According to r2SCAN + T-matrix and Boltzmann transport, an interstitial iron atom in C in Fd-3m, no. 227 ([defect] = 1×10²⁰ cm⁻³, q = +2, ignoring scattering from mobile carriers) (remark: this method missed its lab check on dopants that give free carriers) has an average phonon-defect relaxation rate 1/τ at 4 THz, force-constant change only of 6.7 ns⁻¹, an average phonon-defect relaxation rate 1/τ at 6 THz, force-constant change only of 74 ns⁻¹, an average phonon-defect relaxation rate 1/τ at 8 THz, force-constant change only of 550 ns⁻¹, an average phonon-defect relaxation rate 1/τ at 12 THz, force-constant change only of 230 ns⁻¹, an average phonon-defect relaxation rate 1/τ at 16 THz, force-constant change only of 220 ns⁻¹ and an average phonon-defect relaxation rate 1/τ at 24 THz, force-constant change only of 190 ns⁻¹.